{"formula": "MnCu2SnTe3Se", "sg": "Cm", "xc": "r²SCAN", "average Mn-site bond length (4 nearest neighbors) [angstrom]": 2.688}